Relaxed structures from a DFT study of these cases:
- a Si dangling bond (backed by two C and one N) with added NH2 near the interface of nitrided SiO2 on 4H-SiC(11-20)
- a Si dangling bond (backed by two C and one N) near the interface of nitrided SiO2 on 4H-SiC(11-20)

They can include metastable forms and reference structures, such as a clean host or a free molecule. Learned potentials proposed many of the starting structures, and made any amorphous part.

A periodic cell (C68H5N13O60Si107), relaxed in r2SCAN:
253
Lattice="10.6618 0 0 0 10.0772 0 0.2082 1.0451 27.3764" pbc="T T T"
Si 2.635 0.174 0.598
C 2.724 2.134 0.56
Si 0.949 2.885 0.635
Si 8.016 0.404 0.727
Si 9.951 5.389 0.682
Si 6.197 7.819 0.71
C 6.303 9.693 0.7
Si 6.268 2.857 0.78
Si 4.588 5.29 0.775
Si 0.934 7.846 0.771
N 1.005 9.609 0.849
N 7.854 2.155 0.907
N 0.876 4.647 0.851
N 6.213 4.61 0.895
N 4.623 7.042 0.905
N 10.009 7.14 0.897
C 0.042 2.132 2.131
C 8.934 4.672 2.123
C 3.619 9.663 2.126
Si 0.075 0.243 2.17
Si 5.376 0.267 2.199
C 5.348 2.151 2.243
Si 3.583 2.749 2.201
Si 8.912 2.781 2.175
C 3.583 4.646 2.217
Si 1.82 5.277 2.201
Si 7.165 5.288 2.196
C 1.874 7.158 2.219
C 7.205 7.175 2.151
Si 3.646 7.757 2.207
Si 8.979 7.803 2.18
C 8.962 9.705 2.157
Si 2.72 0.223 3.71
Si 8.07 0.253 3.734
C 2.695 2.122 3.726
C 8.065 2.155 3.749
Si 0.919 2.756 3.721
C 0.936 4.649 3.746
Si 9.822 5.287 3.725
C 9.831 7.188 3.748
Si 6.299 7.803 3.732
C 0.939 9.691 3.739
C 6.287 9.695 3.727
Si 6.272 2.771 3.762
C 6.286 4.665 3.757
Si 4.495 5.279 3.76
C 4.518 7.18 3.764
Si 0.958 7.798 3.753
Si 0.062 0.244 5.282
Si 5.395 0.244 5.272
C 0.051 2.138 5.274
C 5.383 2.139 5.288
Si 3.601 2.756 5.275
Si 8.94 2.766 5.289
C 3.605 4.645 5.288
C 8.94 4.656 5.272
Si 1.828 5.278 5.283
Si 7.165 5.288 5.289
C 1.843 7.175 5.286
C 7.176 7.182 5.274
Si 3.621 7.801 5.289
Si 8.951 7.805 5.284
C 3.615 9.69 5.263
C 8.946 9.694 5.277
C 2.719 2.138 6.82
C 8.05 2.143 6.829
Si 0.942 2.762 6.816
Si 6.272 2.766 6.824
C 0.944 4.65 6.822
C 6.276 4.655 6.825
Si 4.498 5.282 6.824
Si 9.832 5.285 6.815
C 4.506 7.178 6.827
C 9.838 7.179 6.819
Si 0.952 7.802 6.82
Si 6.282 7.804 6.812
C 0.949 9.691 6.825
C 6.279 9.692 6.812
Si 2.724 10.321 6.814
Si 8.057 10.325 6.818
C 7.174 7.18 8.346
Si 5.39 10.325 8.35
C 5.384 2.142 8.357
C 10.717 2.138 8.357
Si 3.608 2.764 8.364
Si 8.94 2.763 8.37
C 3.61 4.653 8.36
C 8.942 4.652 8.355
Si 1.833 5.283 8.357
Si 7.167 5.287 8.359
C 1.842 7.178 8.351
Si 3.618 7.804 8.363
Si 8.95 7.803 8.354
C 3.613 9.693 8.357
C 8.947 9.692 8.357
Si 10.723 10.322 8.37
C 2.717 2.14 9.912
C 8.048 2.141 9.915
Si 0.936 2.758 9.901
Si 6.272 2.768 9.893
C 0.943 4.648 9.893
C 6.277 4.657 9.896
Si 4.503 5.286 9.895
Si 9.827 5.28 9.896
C 4.514 7.183 9.9
C 9.843 7.176 9.885
Si 0.96 7.8 9.888
Si 6.291 7.806 9.883
C 0.951 9.689 9.921
C 6.282 9.694 9.88
Si 2.727 10.321 9.908
Si 8.06 10.324 9.899
C 10.71 2.134 11.438
C 5.391 2.152 11.428
C 8.929 4.645 11.441
C 3.625 4.661 11.432
Si 1.839 5.273 11.424
Si 7.156 5.29 11.435
C 1.855 7.18 11.409
C 7.182 7.187 11.413
Si 3.636 7.803 11.445
Si 8.969 7.807 11.42
C 8.942 9.699 11.44
Si 5.404 10.327 11.414
Si 3.602 2.769 11.455
Si 8.926 2.752 11.47
C 3.616 9.7 11.454
Si 10.721 10.314 11.475
Si 9.852 5.292 12.946
C 9.896 7.175 12.944
C 2.678 2.147 13.034
Si 0.905 2.727 13.002
Si 6.26 2.774 12.988
C 0.939 4.63 12.967
C 6.271 4.663 13.016
Si 4.487 5.292 12.994
C 4.558 7.175 13.011
Si 0.999 7.796 12.965
Si 6.325 7.802 12.974
C 6.297 9.697 12.956
Si 2.707 10.338 13.002
Si 8.077 10.303 13.017
C 8.031 2.134 13.065
C 0.952 9.683 13.077
N 2.014 7.107 14.23
N 10.6 2.019 14.317
N 5.233 2.144 14.27
N 3.496 4.626 14.31
N 7.33 7.142 14.272
N 9.019 9.569 14.334
Si 1.886 5.373 14.403
Si 8.946 7.819 14.424
Si 5.344 10.451 14.373
Si 3.646 2.874 14.469
C 9.011 4.684 14.527
Si 7.252 5.384 14.459
Si 3.589 7.819 14.473
C 3.647 9.684 14.479
Si 9.026 2.776 14.551
Si 10.593 10.34 14.567
H 3.136 10.039 15.385
O 6.316 10.091 15.6
O 0.925 5.156 15.725
O 9.658 7.123 15.738
O 6.466 4.933 15.806
Si 9.985 5.511 15.901
O 4.171 7.291 15.897
N 8.502 2.157 16.045
O 3.136 2.515 15.997
O 0.445 9.901 16.083
H 7.55 2.319 16.334
H 9.117 2.306 16.835
O 4.137 4.671 17.116
Si 5.723 5.029 17.219
Si 6.348 9.973 17.179
Si 3.301 3.322 17.411
O 9.535 5.074 17.398
Si 4.598 7.556 17.429
O 5.087 9.08 17.627
O 7.725 9.301 17.613
Si 0.511 9.972 17.715
O 6.312 1.359 17.822
O 5.805 6.535 17.786
O 0.356 1.448 18.123
O 1.861 3.581 18.067
O 6.385 3.949 18.219
O 1.932 9.445 18.288
O 4.162 2.521 18.541
O 3.37 7.31 18.45
O 10.051 9.15 18.566
Si 5.768 2.548 18.742
Si 0.914 2.668 19.011
Si 9.855 5.036 18.979
Si 8.501 9.284 19.02
O 0.424 6.041 19.32
Si 2.724 8.495 19.341
O 10.281 3.54 19.426
O 7.875 8.04 19.837
O 8.595 5.505 19.894
O 8.241 10.61 19.93
O 3.943 9.274 20.058
O 6.271 2.338 20.246
O 1.776 2.169 20.278
O 1.771 7.905 20.512
Si 0.651 6.777 20.75
Si 8.421 6.863 20.784
Si 7.185 1.208 20.966
O 9.892 7.387 21.246
Si 4.548 9.764 21.468
O 6.131 10.14 21.452
Si 2.334 1.83 21.742
O 3.726 1.029 21.805
O 1.033 5.695 21.899
O 7.455 6.612 22.044
O 8.04 1.957 22.123
O 1.167 0.964 22.471
O 4.294 8.583 22.543
O 2.647 3.155 22.624
O 9.674 4.106 22.636
Si 8.319 3.27 23.04
O 6.993 4.209 22.951
Si 10.836 5.141 23.162
Si 6.831 5.787 23.305
O 5.295 6.302 23.563
Si 4.937 7.881 23.845
O 10.171 6.352 23.972
O 6.393 8.53 24.052
Si 1.024 10.834 24.069
Si 2.316 3.383 24.193
O 1.197 4.529 24.244
O 10.136 10.71 24.44
O 1.916 9.579 24.518
O 8.59 2.783 24.568
O 7.683 5.977 24.679
O 1.653 2.048 24.819
O 8.885 8.254 25.042
O 7.561 10.521 25.012
O 3.602 3.745 25.085
Si 9.093 6.654 25.117
O 4.012 8.221 25.141
Si 8.898 1.328 25.195
Si 7.431 8.932 25.194
Si 2.853 9.172 25.771
Si 4.045 3.995 26.617
O 9.537 6.123 26.58
O 6.907 8.399 26.62
O 3.394 10.493 26.612
O 9.172 1.316 26.781
O 5.598 3.477 26.827
H 0.413 3.618 26.777
O 4.114 5.624 26.841
O 1.887 8.37 26.794
H 5.972 11.085 27.186

A periodic cell (C68H5N13O60Si107, charge +1, net moment 1 μB), relaxed in r2SCAN:
253
Lattice="10.6618 0 0 0 10.0772 0 0.2082 1.0451 27.3764" pbc="T T T"
Si 2.635 0.175 0.584
C 2.725 2.135 0.556
Si 0.949 2.885 0.624
Si 8.018 0.405 0.714
Si 9.949 5.391 0.669
Si 6.198 7.821 0.698
C 6.303 9.694 0.694
Si 6.269 2.859 0.77
N 0.874 4.647 0.848
Si 4.588 5.292 0.766
Si 0.934 7.846 0.76
N 1.006 9.609 0.848
N 7.853 2.155 0.905
N 6.212 4.611 0.893
N 4.625 7.043 0.904
N 10.01 7.141 0.895
C 0.042 2.133 2.128
C 8.935 4.673 2.119
C 7.205 7.177 2.147
C 3.618 9.664 2.123
Si 0.075 0.244 2.16
Si 5.376 0.269 2.187
C 5.348 2.152 2.239
Si 3.582 2.75 2.19
Si 8.912 2.783 2.165
C 3.583 4.647 2.214
Si 1.819 5.279 2.192
Si 7.165 5.291 2.187
C 1.874 7.159 2.215
Si 3.645 7.759 2.197
Si 8.98 7.805 2.17
C 8.962 9.706 2.152
Si 2.722 0.224 3.699
Si 8.071 0.254 3.723
C 2.696 2.123 3.722
C 8.065 2.156 3.745
Si 0.917 2.757 3.712
C 0.936 4.649 3.743
Si 9.82 5.289 3.715
C 9.831 7.189 3.744
Si 0.959 7.799 3.744
Si 6.3 7.804 3.721
C 0.94 9.691 3.736
C 6.287 9.696 3.723
Si 6.269 2.773 3.754
C 6.287 4.666 3.754
Si 4.492 5.28 3.752
C 4.518 7.18 3.761
Si 0.064 0.245 5.274
Si 5.398 0.245 5.264
C 0.052 2.138 5.271
C 5.383 2.14 5.285
Si 3.597 2.756 5.268
Si 8.936 2.768 5.282
C 3.607 4.646 5.286
C 8.942 4.656 5.269
Si 1.824 5.278 5.277
Si 7.161 5.29 5.282
C 1.843 7.175 5.284
C 7.176 7.183 5.271
Si 3.623 7.802 5.283
Si 8.953 7.807 5.277
C 3.615 9.691 5.261
C 8.946 9.694 5.274
C 2.719 2.137 6.818
C 8.052 2.143 6.826
Si 0.936 2.763 6.812
Si 6.267 2.767 6.82
C 0.945 4.65 6.821
C 6.278 4.655 6.824
Si 4.493 5.282 6.822
Si 9.827 5.286 6.812
C 4.506 7.177 6.826
C 9.837 7.179 6.818
Si 0.955 7.802 6.817
Si 6.285 7.806 6.809
C 0.949 9.69 6.824
C 6.279 9.693 6.81
Si 2.727 10.322 6.81
Si 8.06 10.326 6.814
C 7.173 7.18 8.346
C 5.385 2.142 8.355
C 10.718 2.137 8.355
Si 3.603 2.764 8.365
Si 8.935 2.764 8.368
C 3.611 4.652 8.36
C 8.944 4.652 8.356
Si 1.828 5.283 8.358
Si 7.162 5.288 8.36
C 1.842 7.176 8.351
Si 3.621 7.804 8.365
Si 8.953 7.804 8.355
C 3.613 9.693 8.358
C 8.947 9.692 8.357
Si 0.065 10.322 8.37
Si 5.394 10.326 8.351
C 2.718 2.139 9.912
C 8.049 2.141 9.91
Si 0.933 2.758 9.902
Si 6.267 2.768 9.896
C 0.944 4.647 9.894
C 6.279 4.656 9.897
Si 4.498 5.286 9.9
Si 9.823 5.28 9.901
C 4.514 7.181 9.904
C 9.843 7.175 9.887
Si 0.962 7.799 9.894
Si 6.293 7.807 9.889
C 0.952 9.688 9.921
C 6.283 9.694 9.882
Si 2.731 10.321 9.912
Si 8.063 10.326 9.904
C 10.711 2.133 11.433
C 5.391 2.153 11.428
C 8.93 4.646 11.444
C 3.624 4.66 11.435
Si 1.835 5.271 11.432
Si 7.153 5.29 11.443
C 1.855 7.176 11.412
C 7.182 7.187 11.417
Si 8.97 7.806 11.429
C 8.946 9.697 11.442
Si 5.407 10.33 11.424
Si 3.598 2.768 11.463
Si 8.924 2.751 11.47
Si 3.638 7.803 11.456
C 3.618 9.699 11.457
Si 10.725 10.314 11.48
C 2.674 2.146 13.037
Si 0.898 2.722 13.006
Si 6.264 2.773 12.995
C 0.935 4.628 12.973
C 6.271 4.665 13.018
Si 4.485 5.291 13.004
Si 9.846 5.29 12.961
C 4.558 7.175 13.018
C 9.893 7.178 12.954
Si 1 7.791 12.974
Si 6.325 7.805 12.984
C 6.301 9.7 12.962
Si 2.711 10.338 13.011
Si 8.079 10.313 13.021
C 8.038 2.137 13.052
C 0.957 9.677 13.073
N 2.015 7.104 14.233
N 10.585 2.002 14.299
N 5.227 2.14 14.262
N 3.493 4.624 14.312
N 7.33 7.146 14.277
Si 1.883 5.37 14.415
Si 8.944 7.826 14.442
N 9.018 9.589 14.353
Si 5.346 10.454 14.388
Si 3.645 2.871 14.48
C 9.004 4.684 14.543
Si 7.248 5.385 14.467
Si 3.589 7.816 14.489
C 3.649 9.683 14.487
Si 9.021 2.788 14.566
Si 10.616 10.334 14.566
H 3.14 10.039 15.393
O 6.313 10.084 15.614
O 0.919 5.156 15.73
O 9.662 7.126 15.742
O 6.46 4.929 15.803
Si 9.982 5.511 15.923
O 4.166 7.281 15.907
O 3.139 2.51 16.002
N 8.485 2.317 16.091
O 0.448 9.897 16.08
H 8.435 1.352 16.371
H 7.904 2.905 16.666
O 4.137 4.664 17.112
Si 5.721 5.013 17.221
Si 6.329 9.96 17.199
Si 3.295 3.32 17.422
O 9.511 5.093 17.408
Si 4.596 7.527 17.446
O 5.088 9.049 17.64
O 7.746 9.34 17.596
Si 0.531 9.956 17.721
O 6.29 1.338 17.843
O 5.815 6.517 17.787
O 0.398 1.421 18.138
O 1.851 3.586 18.06
O 6.399 3.923 18.197
O 1.948 9.396 18.261
O 3.38 7.273 18.473
O 4.157 2.529 18.556
O 10.058 9.138 18.557
Si 5.764 2.538 18.753
Si 0.909 2.665 19.008
Si 9.843 5.024 18.99
Si 8.511 9.283 19.019
O 0.413 6.03 19.324
Si 2.726 8.47 19.347
O 10.27 3.526 19.419
O 7.872 8.027 19.806
O 8.583 5.491 19.904
O 8.248 10.6 19.936
O 3.938 9.264 20.056
O 1.781 2.19 20.278
O 6.28 2.341 20.252
O 1.761 7.898 20.513
Si 0.64 6.771 20.752
Si 8.41 6.86 20.776
Si 7.189 1.202 20.97
O 9.88 7.385 21.241
O 6.131 10.134 21.443
Si 4.546 9.763 21.463
Si 2.339 1.835 21.736
O 3.73 1.032 21.793
O 1.028 5.692 21.901
O 7.442 6.621 22.037
O 8.04 1.948 22.131
O 1.173 0.968 22.465
O 4.288 8.588 22.544
O 2.653 3.157 22.624
O 9.672 4.101 22.638
O 6.992 4.21 22.945
Si 8.316 3.269 23.039
Si 10.834 5.136 23.162
Si 6.825 5.787 23.296
O 5.291 6.302 23.562
Si 4.936 7.881 23.838
O 10.172 6.348 23.973
O 6.391 8.531 24.049
Si 1.024 10.835 24.06
Si 2.314 3.381 24.188
O 1.194 4.524 24.247
O 10.137 10.712 24.435
O 1.91 9.577 24.516
O 8.584 2.786 24.571
O 7.677 5.98 24.673
O 1.657 2.045 24.819
O 8.887 8.253 25.043
O 7.561 10.521 25.021
O 3.601 3.744 25.082
Si 9.088 6.652 25.107
O 4.015 8.22 25.142
Si 8.898 1.33 25.187
Si 7.432 8.931 25.186
Si 2.853 9.17 25.759
Si 4.046 3.997 26.606
O 9.528 6.122 26.578
O 6.908 8.395 26.617
O 3.394 10.489 26.61
O 9.179 1.319 26.777
O 5.597 3.477 26.825
H 0.409 3.615 26.772
O 4.112 5.624 26.84
O 1.892 8.368 26.792
H 5.975 11.085 27.177

A periodic cell (C68H5N13O60Si107), relaxed in r2SCAN:
253
Lattice="10.6618 0 0 0 10.0772 0 0.2082 1.0451 27.3764" pbc="T T T"
Si 2.636 0.167 0.595
C 2.725 2.127 0.56
Si 0.95 2.877 0.632
Si 8.018 0.396 0.725
Si 9.951 5.382 0.679
Si 6.198 7.812 0.708
C 6.304 9.685 0.698
Si 6.269 2.849 0.778
N 0.877 4.64 0.848
Si 4.59 5.283 0.774
Si 0.935 7.838 0.769
N 1.006 9.601 0.847
N 7.855 2.147 0.904
N 6.214 4.602 0.893
N 4.625 7.035 0.903
N 10.01 7.133 0.895
C 0.043 2.124 2.129
C 8.936 4.664 2.121
C 7.206 7.168 2.149
C 3.62 9.655 2.124
Si 0.077 0.235 2.168
Si 5.377 0.26 2.197
C 5.35 2.143 2.241
Si 3.585 2.741 2.199
Si 8.914 2.773 2.172
C 3.584 4.638 2.216
Si 1.821 5.269 2.199
Si 7.166 5.281 2.194
C 1.875 7.15 2.216
Si 3.647 7.749 2.205
Si 8.98 7.795 2.178
C 8.964 9.697 2.154
Si 2.722 0.215 3.708
Si 8.071 0.245 3.732
C 2.696 2.114 3.724
C 8.066 2.147 3.746
Si 0.921 2.748 3.718
C 0.937 4.641 3.744
Si 9.824 5.279 3.723
C 9.832 7.18 3.746
Si 6.3 7.795 3.73
C 0.941 9.683 3.736
C 6.288 9.687 3.725
Si 6.274 2.763 3.76
C 6.287 4.657 3.755
Si 4.496 5.271 3.758
C 4.519 7.172 3.762
Si 0.959 7.79 3.751
Si 0.063 0.236 5.279
Si 5.397 0.235 5.27
C 0.053 2.13 5.271
C 5.385 2.131 5.286
Si 3.603 2.747 5.272
Si 8.942 2.758 5.285
C 3.607 4.637 5.287
C 8.942 4.647 5.27
Si 1.829 5.269 5.281
Si 7.167 5.28 5.287
C 1.844 7.167 5.284
C 7.178 7.174 5.272
Si 3.623 7.793 5.287
Si 8.952 7.797 5.282
C 3.617 9.682 5.261
C 8.948 9.685 5.274
C 2.72 2.129 6.817
C 8.052 2.134 6.824
Si 0.944 2.753 6.812
Si 6.274 2.757 6.821
C 0.945 4.641 6.819
C 6.278 4.646 6.823
Si 4.5 5.273 6.822
Si 9.834 5.277 6.813
C 4.507 7.169 6.825
C 9.839 7.171 6.817
Si 0.954 7.793 6.817
Si 6.284 7.796 6.811
C 0.951 9.682 6.822
C 6.281 9.684 6.81
Si 2.726 10.313 6.811
Si 8.059 10.316 6.816
C 1.844 7.168 8.349
C 7.175 7.171 8.344
Si 5.393 10.316 8.348
C 5.386 2.133 8.354
C 10.719 2.129 8.352
Si 3.61 2.755 8.361
Si 8.942 2.754 8.364
C 3.611 4.644 8.358
C 8.943 4.643 8.353
Si 1.835 5.273 8.354
Si 7.169 5.278 8.357
Si 3.619 7.794 8.361
Si 8.951 7.794 8.352
C 3.615 9.684 8.355
C 8.949 9.683 8.355
Si 0.064 10.313 8.366
C 2.72 2.13 9.909
C 8.05 2.132 9.906
Si 0.939 2.749 9.895
Si 6.273 2.758 9.89
C 0.944 4.638 9.89
C 6.279 4.647 9.894
Si 4.504 5.276 9.893
Si 9.829 5.27 9.894
C 4.515 7.173 9.9
C 9.844 7.167 9.884
Si 0.961 7.79 9.885
Si 6.292 7.797 9.882
C 0.954 9.679 9.916
C 6.284 9.685 9.88
Si 2.73 10.311 9.905
Si 8.062 10.316 9.896
C 5.393 2.144 11.425
C 10.712 2.124 11.427
C 8.93 4.637 11.44
C 3.625 4.651 11.431
Si 1.839 5.262 11.422
Si 7.157 5.281 11.433
C 1.856 7.168 11.407
C 7.182 7.179 11.413
Si 3.637 7.793 11.444
Si 8.97 7.797 11.419
C 8.946 9.688 11.439
Si 5.407 10.32 11.414
Si 8.928 2.741 11.46
Si 3.603 2.758 11.453
C 3.62 9.69 11.452
Si 10.724 10.304 11.468
Si 9.849 5.281 12.95
C 9.893 7.169 12.948
C 2.675 2.136 13.032
C 8.039 2.128 13.047
Si 0.899 2.713 12.994
Si 6.265 2.763 12.986
C 0.936 4.618 12.967
C 6.272 4.655 13.014
Si 4.487 5.282 12.994
C 4.559 7.166 13.013
Si 1 7.781 12.962
Si 6.325 7.795 12.973
C 6.302 9.691 12.958
Si 2.712 10.327 12.999
Si 8.081 10.303 13.009
C 0.959 9.667 13.068
N 2.014 7.095 14.229
N 10.587 1.994 14.294
N 5.228 2.132 14.261
N 3.495 4.615 14.309
N 7.33 7.137 14.273
Si 1.883 5.361 14.403
Si 8.945 7.817 14.429
N 9.017 9.581 14.351
Si 5.345 10.446 14.375
Si 3.645 2.862 14.467
C 9.005 4.674 14.537
Si 7.25 5.378 14.455
Si 3.588 7.807 14.476
C 3.649 9.673 14.48
Si 9.022 2.777 14.554
Si 10.615 10.327 14.552
H 3.137 10.031 15.383
O 6.306 10.081 15.614
O 0.922 5.149 15.726
O 9.66 7.118 15.737
O 6.467 4.924 15.801
Si 9.983 5.504 15.908
O 4.159 7.276 15.905
O 3.14 2.504 15.997
N 8.498 2.303 16.088
O 0.447 9.895 16.076
H 8.388 1.329 16.314
H 7.893 2.884 16.644
O 4.138 4.66 17.112
Si 5.723 5.01 17.212
Si 6.32 9.953 17.194
Si 3.296 3.315 17.41
O 9.518 5.09 17.403
Si 4.591 7.521 17.438
O 5.081 9.044 17.644
O 7.735 9.328 17.598
Si 0.528 9.952 17.711
O 6.289 1.328 17.847
O 5.812 6.513 17.785
O 0.406 1.414 18.146
O 1.856 3.583 18.06
O 6.396 3.921 18.196
O 1.941 9.385 18.26
O 4.155 2.524 18.549
O 3.381 7.266 18.476
O 10.053 9.138 18.553
Si 5.762 2.535 18.746
Si 0.914 2.663 19.007
Si 9.847 5.021 18.98
Si 8.506 9.28 19.014
O 0.417 6.026 19.323
Si 2.724 8.464 19.343
O 10.275 3.525 19.419
O 7.874 8.026 19.81
O 8.588 5.489 19.899
O 8.244 10.598 19.934
O 3.931 9.265 20.057
O 6.275 2.341 20.248
O 1.783 2.195 20.284
O 1.764 7.891 20.515
Si 0.642 6.765 20.75
Si 8.413 6.856 20.774
Si 7.185 1.202 20.964
O 9.883 7.381 21.241
O 6.127 10.133 21.44
Si 4.543 9.76 21.463
Si 2.339 1.836 21.741
O 3.728 1.029 21.797
O 1.026 5.686 21.901
O 7.445 6.614 22.034
O 8.037 1.948 22.126
O 1.172 0.967 22.468
O 4.291 8.582 22.541
O 2.656 3.154 22.631
O 9.672 4.097 22.639
O 6.992 4.207 22.945
Si 8.315 3.264 23.04
Si 10.833 5.132 23.165
Si 6.827 5.785 23.297
O 5.292 6.299 23.558
Si 4.935 7.878 23.841
O 10.168 6.345 23.971
O 6.39 8.526 24.049
Si 1.023 10.832 24.065
Si 2.316 3.379 24.197
O 1.194 4.523 24.247
O 10.134 10.711 24.432
O 1.911 9.576 24.516
O 8.581 2.779 24.57
O 7.679 5.976 24.672
O 1.652 2.044 24.821
O 8.884 8.249 25.04
O 7.56 10.516 25.011
O 3.602 3.74 25.087
Si 9.09 6.649 25.114
O 4.01 8.217 25.138
Si 8.895 1.324 25.192
Si 7.43 8.927 25.192
Si 2.85 9.167 25.767
Si 4.046 3.989 26.618
O 9.533 6.117 26.578
O 6.906 8.392 26.618
O 3.394 10.486 26.609
O 9.173 1.308 26.777
O 5.599 3.47 26.826
H 0.414 3.611 26.775
O 4.115 5.618 26.841
O 1.886 8.363 26.79
H 5.974 11.078 27.184
